Within GFN1-xTB (tight binding), laitakarite (Bi₄Se₂S) (at 3 GPa) (remark: without LO-TO splitting) is found to have a highest zone-center phonon frequency of 292 cm⁻¹. CsLuSeTe (#160) was studied in MVS, where its mean electron effective mass equals 0.46 electron masses. Ni₂CuZn (#12) was studied in PET-OMat-S (machine-learned potential) (remark: without LO-TO splitting), where its highest zone-center phonon frequency equals 277 cm⁻¹. PbGe2Si2 (Imm2) was studied in HSE06 hybrid DFT (remark: doubtful), where its calculated smallest direct gap equals 0.231 eV.